Simulation summary

Task: estimate the PBEsol result for Si3Ge3N8 [R-3m].
Answer: electron effective mass m* 0.37 m₀

Task: estimate the rev-vdW-DF2 result for an ultrathin sheet of WMoS3Se [Cm] (2 ML) (remark: doubtful).
Answer: electron effective mass m* 0.80 m₀

Q: What does LDA give for Cs2PdPt2Se4 [Fmmm]?
A: The electron effective mass m* is 0.72 m₀.

Q: What does GLLB-SC give for an ultrathin sheet of Ga2TeSe [P63mc] (2 ML)?
A: The electron effective mass m* is 0.17 m₀.

Q: What does PBE give for ditantalum pentoxide (Ta2O5) [Pbam]?
A: The electron effective mass m* is 0.74 m₀.

Task: estimate the PW91 result for Cs2ZnS2O6 [R-3m].
Answer: electron effective mass m* 0.54 m₀

Task: estimate the GLLB-SC result for SnSi2Ge3 [Imm2].
Answer: electron effective mass m* 0.27 m₀

Task: estimate the r2SCAN result for In2Al3GaSb2As4 [C2].
Answer: electron effective mass m* 0.07 m₀

Task: estimate the r2SCAN+rVV10 result for chromium(III) oxide chloride (CrOCl) [Pmmn].
Answer: electron effective mass m* 1.51 m₀

Q: What does PBE+D3(BJ) give for YBr3 [C2/m]?
A: The electron effective mass m* is 0.97 m₀.

Q: What does rev-vdW-DF2 give for CoBr2Cl [Cmcm]?
A: The electron effective mass m* is 1.08 m₀.

Task: estimate the PBEsol result for Al6As2PSb3 [P31m].
Answer: electron effective mass m* 0.12 m₀

Task: estimate the PBEsol result for MgZnAl8Hf2N12 [Cm].
Answer: electron effective mass m* 0.40 m₀

Q: What does PBE+D3(BJ) give for Ga2Al4As3Sb3 [Pm]?
A: The electron effective mass m* is 0.06 m₀.

Q: What does revPBE give for Hf3ZrS8 [P-3m1]?
A: The electron effective mass m* is 0.57 m₀.

Q: What does LDA give for CdGaAlTe4 [C2] (remark: doubtful)?
A: The electron effective mass m* is 0.48 m₀.

Q: What does PBE+D3(BJ) give for WSSe [R3m]?
A: The electron effective mass m* is 0.51 m₀.

Task: estimate the LDA result for NaLiGe2Si2N6 [Cm].
Answer: electron effective mass m* 0.39 m₀

Task: estimate the PBEsol result for TiGe2O6 [C2].
Answer: electron effective mass m* 1.33 m₀

Q: What does PBEsol give for LaYSc2O6 [R3]?
A: The electron effective mass m* is 1.57 m₀.

Q: What does PBEsol give for an ultrathin sheet of α-molybdenum(IV) telluride (3 ML)?
A: The electron effective mass m* is 0.53 m₀.

Q: What does r2SCAN+D3(BJ)-ATM give for LaY3Al4O12 [Im-3m]?
A: The electron effective mass m* is 0.49 m₀.

Q: What does PBE give for an ultrathin sheet of WMoSSe3 [Cm] (1-layer slab) (remark: doubtful)?
A: The electron effective mass m* is 0.51 m₀.

Q: What does PBE give for Be3ZnSTe2Se [Cm]?
A: The electron effective mass m* is 0.29 m₀.